Computed values

When fluorite-type BaBr2 in Fm-3m is calculated with r²SCAN+rVV10, the calculated density is 4.39 g/cc, the energy above the lowest-energy combination of other phases is 23 meV atom⁻¹ and the atomisation energy per atom is 4.26 eV atom⁻¹. Experiment gives BaBr2 (C23, Pnma) a density of 4.781 g/cm³. Experiment gives BaBr2 (Pnma) a cohesive energy of 3.97 eV per atom.
When ScPtCu intermetallic in No. 63 is calculated with DFT (PBEsol), the calculated density is 10.48 g/cc and the Fermi-level density of states is 0.63 per eV per atom.